Calculations on the gas-phase reaction AuMe(C2H4) → AuMe + C2H4 with PBE0-D3(BJ) yield a reactant Au-C distance to the leaving group of 2.220 Å, a total Wiberg-Mayer bond order to the dissociating ligand of 0.65, a q$_{Bader}$(leaving ligand) in the reactant of 0.10 e and a ΔE$_{elec}$ for dissociation into unrelaxed fragments of 137 kJ mol⁻¹.
With PBE0-D3(BJ), we obtain for the gas-phase reaction AuMe3(PMe3) → AuMe2(PMe3) + Me a reactant Au-C distance to the leaving group of 2.111 Å, a total Wiberg-Mayer bond order to the dissociating ligand of 0.48, a compliance-based force constant of the bond that breaks of 207 N/m, a q$_{Bader}$(leaving ligand) in the reactant of -0.28 e and a ΔE$_{elec}$ for dissociation into unrelaxed fragments of 305 kJ mol⁻¹.